Simulation summary

At the DFT-LDA level, Cd2 Se3 Te1 Zn2 (R3m) (remark: doubtful: the cell and its end members may not have kept one structure) shows an enthalpy of mixing ΔH_mix from the R3m end members CdZnTe₂ and CdZnSe₂ of 32.51 meV/atom. At the r2SCAN meta-GGA level, Cd2 Se1 Te3 Zn2 (R3m) (remark: doubtful: it includes the strain energy of another functional's geometry) shows an enthalpy of mixing ΔH_mix from the R3m end members CdZnTe₂ and CdZnSe₂ of 35.80 meV/atom. At the HSE06 hybrid DFT level, Cd1 Se1 Te1 Zn1 (R3m) (remark: doubtful: it includes the strain energy of another functional's geometry) shows an enthalpy of mixing ΔH_mix from the R3m end members CdZnTe₂ and CdZnSe₂ of 58.44 meV/atom.